Simulation summary

We ran rVV10 on W3Se2Te4 (P3m1) and found that its E_form is -0.10 eV atom⁻¹. When Al5P4Sb (R3m, rhombohedral) (-0.5% biaxial strain in the (0001) plane) is calculated with HSE06 hybrid DFT, the computed lowest direct bandgap is 1.425 eV. When LiIn2BiI6 (R3, rhombohedral) is calculated with PET-MAD-S 1.6 (machine-learned potential), the bulk elastic modulus is 8 GPa. When Sr2PbS3 (P-3m1) is calculated with DFT (PBEsol), the hole eff. mass (directional harmonic avg.) is 0.439 m_e, the G_Hill is 32.72 GPa, the Young's modulus E in the Hill approximation is 82.00 GPa, the stiffness matrix element C11 is 95.37 GPa and the stiffness matrix element C12 is 28.76 GPa. We ran r2SCAN+D3(BJ) on zinc-blende SrO (F-43m) and found that its static dielectric constant κ is 6.7. Experiment gives SrO (Fm-3m) a static permittivity of 13. We ran r2SCAN+D3(BJ) on Au10ZnAg (C2/m) and found that its cell volume per atom is 16.9 Å3/atom. We ran M06-2X on MgCd2ZnS4 (R3m, rhombohedral) and found that its computed lowest direct bandgap is 4.941 eV. When Pb2Zn2STe2Se (Pm, monoclinic) is calculated with HSE06 hybrid DFT (remark: doubtful), the hole eff. mass (directional harmonic avg.) is 0.628 m_e.